DFT results

| Crystal | Symmetry | Case | Functional | Result |
|---|---|---|---|---|
| Au$_2$Ca$_2$AsSb | P3m1 | (0001) biaxial strain, ε = +2% | LDA | near-Fermi-level density of states (DOS, window half-width ≈ 0.2 eV) 0.097 states/eV per atom |
| C16H22Br6F2Sb2Sn | P-1 | - | HSE06+D3(BJ) | mean atomic volume 14 Å^3/atom |
| TiBaS$_4$ | C2/c | (100) biaxial strain, ε = +1% | r²SCAN | a-axis length 6.985 Å; cell parameter along the b axis 16.98 Å; unit cell dimension c 5.756 Å; mass density 3.065 g/cm^3; mean nearest-neighbour (NN) spacing 2.330 Å; shortest bond length from S to its first coordination sphere 2.068 Å |
| IrCoNi2Si8 | R-3m | at 6 GPa | HSE | computed bandgap energy 0.0 eV |